gas-phase electron-impact dissociative ionization e + Ta(OH)$_2$ → Ta(OH)⁺ + OH + 2e
functional: CCSD(T)//ωB97X-D3(BJ)
remark: not checked against measurements; a ground state's spin is unsure
thermochemical onset at 0 K: 12.77 eV

gas-phase dissociative ionization e⁻ + nPrSH → CH3CH2CH2S⁺ (rearranged) + H + 2 e⁻, parent molecule: 1-propanethiol
functional: B2GP-PLYP-D3(BJ)//ωB97X-D3(BJ)
remark: not checked against measurements
thermochemical onset at 0 K: 10.51 eV

the gas-phase dissociative electron attachment e⁻ + InF(NH2) → InF + NH2⁻
functional: B2GP-PLYP-D3(BJ)//ωB97X-D3(BJ)
remark: not checked against measurements
thermochemical onset at 0 K: 0.10 eV

gas-phase dissociative electron attachment e⁻ + InMe3(CO) → InMe2(CO) + CH3⁻
functional: PBE0-D3(BJ)//ωB97X-D3(BJ)
remark: not checked against measurements
thermochemical onset at 0 K: 2.71 eV

gas-phase dissociative electron attachment e⁻ + AsHPh → AsPh + H⁻
functional: r²SCAN-D4//ωB97X-D3(BJ)
remark: not checked against measurements
thermochemical onset at 0 K: 2.22 eV

the gas-phase dissociative ionization e⁻ + MoO2Cl(NH2) → MoOCl(NH2) + O⁺ + 2 e⁻
functional: PBE0-D3(BJ)//ωB97X-D3(BJ)
remark: not checked against measurements; a ground state's spin is unsure
thermochemical onset at 0 K: 20.09 eV

gas-phase EI fragmentation pathway MoF$_5$ + e⁻ → MoF$_4$ + F⁺ + 2e⁻
functional: CCSD(T)//ωB97X-D3(BJ)
remark: not checked against measurements; some of this molecule's thresholds have a large triples correction
thermochemical onset at 0 K: 21.34 eV

electron-attachment-induced SiH$_3$ loss from gas-phase La(SiH$_3$)Cl$_2$ giving LaCl$_2$⁻
functional: PBE0-D3(BJ)//ωB97X-D3(BJ)
remark: not checked against measurements
thermochemical onset at 0 K: 1.20 eV

gas-phase dissociative ionization e⁻ + Hhfac → CF3CCHC(O)CF3 + OH⁺ + 2 e⁻, parent molecule: hexafluoroacetylacetone (enol)
functional: r²SCAN-D4//ωB97X-D3(BJ)
thermochemical onset at 0 K: 18.07 eV

the gas-phase dissociative electron attachment e⁻ + CClBr3 → CBr3 + Cl⁻
functional: B2GP-PLYP-D3(BJ)//ωB97X-D3(BJ)
remark: not checked against measurements
thermochemical onset at 0 K: -0.67 eV

gas-phase dissociative electron attachment e⁻ + CF3OCF=CF2 → CF2CFO⁻ + CF3, parent molecule: perfluoro(methyl vinyl ether)
functional: B2GP-PLYP-D3(BJ)//ωB97X-D3(BJ)
remark: not checked against measurements
thermochemical onset at 0 K: 0.18 eV

the gas-phase dissociative ionization e⁻ + SbMe2(SMe) → SbMe(SMe) + CH3⁺ + 2 e⁻
functional: ωB97M-V//ωB97X-D3(BJ)
remark: not checked against measurements
thermochemical onset at 0 K: 12.14 eV

gas-phase electron-impact dissociative ionization Li(allyl) + e⁻ → allyl⁺ + Li + 2e⁻
functional: ωB97M-V//ωB97X-D3(BJ)
remark: not checked against measurements
thermochemical onset at 0 K: 10.23 eV

Br⁻ formation from gaseous YBr$_2$(NH$_2$) by electron-induced ion-pair dissociation, leaving YBr(NH$_2$)⁺
functional: r²SCAN-D4//ωB97X-D3(BJ)
remark: not checked against measurements
thermochemical onset at 0 K: 7.40 eV

gas-phase dissociative electron attachment e⁻ + W(iPr)Cl5 → W(iPr)Cl4⁻ + Cl
functional: B2GP-PLYP-D3(BJ)//ωB97X-D3(BJ)
remark: not checked against measurements
thermochemical onset at 0 K: -0.68 eV

the gas-phase dissociative ionization e⁻ + LaCl2 → LaCl⁺ + Cl + 2 e⁻
functional: CCSD(T)//ωB97X-D3(BJ)
remark: not checked against measurements
thermochemical onset at 0 K: 10.86 eV

dissociative electron attachment to gas-phase GeHF$_3$ yielding F⁻ and GeHF$_2$
functional: r²SCAN-D4//ωB97X-D3(BJ)
remark: not checked against measurements
thermochemical onset at 0 K: 2.08 eV

the gas-phase dissociative ionization e⁻ + VCl3(SMe) → VCl2(SMe) + Cl⁺ + 2 e⁻
functional: B2GP-PLYP-D3(BJ)//ωB97X-D3(BJ)
remark: not checked against measurements
thermochemical onset at 0 K: 16.67 eV

SF$_5$⁺ formation from gas-phase SF$_5$Cl (e⁻ + SF$_5$Cl → SF$_5$⁺ + Cl + 2e⁻)
functional: B2GP-PLYP-D3(BJ)//ωB97X-D3(BJ)
remark: not checked against measurements
thermochemical onset at 0 K: 12.04 eV

the gas-phase dissociative electron attachment e⁻ + Si(vinyl)4 → Si(vinyl)3 + C2H3⁻
functional: PBE0-D3(BJ)//ωB97X-D3(BJ)
remark: not checked against measurements
thermochemical onset at 0 K: 3.35 eV

the gas-phase ion-pair formation e⁻ + SiMe3(Me-amd) → SiMe3⁺ + Me-amd⁻ + e⁻, Me-amd: N,N'-dimethylacetamidinato
functional: r²SCAN-D4//ωB97X-D3(BJ)
remark: not checked against measurements
thermochemical onset at 0 K: 8.46 eV

the gas-phase dissociative electron attachment e⁻ + HfEt(NMe2)3 → Hf(NMe2)3 + C2H5⁻
functional: B2GP-PLYP-D3(BJ)//ωB97X-D3(BJ)
remark: not checked against measurements
thermochemical onset at 0 K: 3.56 eV

gas-phase dissociative ionization e⁻ + P(vinyl)3 → P(vinyl)2⁺ + C2H3 + 2 e⁻
functional: ωB97M-V//ωB97X-D3(BJ)
remark: not checked against measurements
thermochemical onset at 0 K: 10.48 eV

SiH⁺ formation from gas-phase SiHF (e⁻ + SiHF → SiH⁺ + F + 2e⁻)
functional: CCSD(T)//ωB97X-D3(BJ)
remark: not checked against measurements
thermochemical onset at 0 K: 14.08 eV